glassy ZrO2-HfO2-TiO2-La2O3 (36.6 mol% HfO2, 17.8 mol% TiO2 and 4.7 mol% La2O3, balance ZrO2) by r2SCAN+rVV10 (remark: a learned potential made the glass; this method failed its lab check; its conductivities tend to be low) → Allen-Feldman thermal conductivity (100 K) 0.422 W/(m K), Allen-Feldman thermal conductivity (150 K) 0.600 W/(m K), Allen-Feldman thermal conductivity (200 K) 0.733 W/(m K), Allen-Feldman thermal conductivity (250 K) 0.828 W/(m K), Allen-Feldman thermal conductivity (400 K) 0.978 W/(m K), Allen-Feldman thermal conductivity (500 K) 1.02 W/(m K)